Crystal  Symmetry  Theory  Remark  Electronic DOS in a window of about ±0.2 eV centered on the Fermi energy [states/eV per atom]
cubic HfNi<sub>4</sub>Au  F-43m, No. 216  r²SCAN  -  0.597
trigonal Hf<sub>2</sub>Ti<sub>2</sub>P  P-3m1, No. 164  LAK  doubtful: the average over energy may be far from the value at the Fermi level itself, and can even change the other way  0.790